Calculated properties

| formula | system | method | remark | ΔEa,app (covered − clean), with gas-phase reference states [eV] |
|---|---|---|---|---|
| the reaction N2H4* → 2 NH2* on Ru(0001) precovered with 1.3 cod per nm² | 1.59 nm² cell, cod: 1,5-cyclooctadiene | r2SCAN+rVV10//rev-vdW-DF2 | the same calculation in rev-vdW-DF2 missed its lab check on clean surfaces' barriers; the clean surface's cell may differ in width | 0.42 |
| HCOOH* → CHOH* + O* on acac-precovered Ir(211) (1.6 acac/nm²) | 1.82 nm² cell, acac: acetylacetonate | optB88-vdW//rev-vdW-DF2 | the same calculation in rev-vdW-DF2 missed its lab check on clean surfaces' barriers; the layer has a lower arrangement that the search missed; counts from the reactant's rearranged layer; the top may be too high, as its layer is in a higher form than the reactant's; the search may have missed a lower arrangement of the layer; the clean surface's cell may differ in width | 0.15 |
| the reaction H2O* → OH* + H* on Mo(321) precovered with 1.2 PhEt per nm² | 1.67 nm² cell, PhEt: ethylbenzene | r2SCAN+rVV10//rev-vdW-DF2 | the same calculation in rev-vdW-DF2 missed its lab check on clean surfaces' barriers; the clean surface's cell may differ in width | 0.09 |
| reaction Rh(CH2CHCHCH2)(Cp)* → Rh(Cp)* + CH2CHCHCH2* on Rh(111) precovered with 10.2 O per nm² | supercell area of 1.57 nm² | RPBE//rev-vdW-DF2 | DFT didn't follow the whole path; the clean surface's value is doubtful; it binds differently on the clean surface; the top lies below the separated reactants or products | 0.95 |